Within r²SCAN-D4/SMD//B3LYP-D4, the aqueous oxidation of the Si-P bond of Si(OH)3-PH2 (a cluster model of phosphorus-doped silicon) by peracetic acid (3 more waters included explicitly, 1 mol dm⁻³ etchant, oxidation proceeds stepwise) (remark: this method missed its lab check) is found to have a Gibbs energy of the reactant complex relative to the separated reactants (25 °C) of 15.6 kJ/mol, a Gibbs energy of the first transition state relative to the separated reactants (P-O forms, O-O breaks and H transfer, 25 °C) of 40.0 kJ/mol, a Gibbs energy of the first intermediate relative to the separated reactants (with the bond whole after the oxidant has split, 25 °C) of -317.5 kJ/mol, a Gibbs energy of the second transition state relative to the separated reactants (Si-O forms, 25 °C) of -288.6 kJ/mol, a Gibbs energy of the second intermediate relative to the separated reactants (adduct after the oxidant has split, 25 °C) of -302.5 kJ/mol and a Gibbs energy of the product complex relative to the separated reactants (25 °C) of -410.8 kJ/mol. Within LC-ωPBE-D3(BJ)/SMD//B3LYP-D4, the aqueous reaction of HF₂⁻ and NH₄⁺ with Si(NHSiH₃)₂(NH₂)-NHSiH₃ (a model cluster for Si3N4) that breaks the Si–N bond (3 more waters included explicitly, 1 mol dm⁻³ etchant with its components already associated, proceeds associatively) (remark: this method missed its lab check) is found to have a Gibbs energy of the reactant complex relative to the separated reactants (25 °C) of -4.1 kJ/mol, a Gibbs energy of the first transition state relative to the separated reactants (Si-F forms, 25 °C) of 28.7 kJ/mol, a Gibbs energy of the first intermediate relative to the separated reactants (adduct, 25 °C) of -33.4 kJ/mol, a Gibbs energy of the second transition state relative to the separated reactants (H transfer, 25 °C) of 0.0 kJ/mol, a Gibbs energy of the second intermediate relative to the separated reactants (adduct, 25 °C) of 0.7 kJ/mol and a Gibbs energy of the third transition state relative to the separated reactants (H transfer, 25 °C) of 10.7 kJ/mol.